amorphous ternary oxide containing indium and gallium in a mole ratio of 3 to 1, In atom (bonded to 6 O; to 5 O without the defect; 2.76 Å from the defect) at interstitial H (charge +1; as a hydroxyl; nearest metals In at 2.7 Å, In at 2.8 Å, In at 2.8 Å, In at 3.0 Å and In at 3.0 Å) | r2SCAN meta-GGA (remark: such values missed their lab check, which had only other elements; a learned potential made the glass; includes a lasting rearrangement of the glass) | indium-115 quadrupolar coupling C_Q: -390 MHz | quadrupolar asymmetry parameter ηQ: 0.49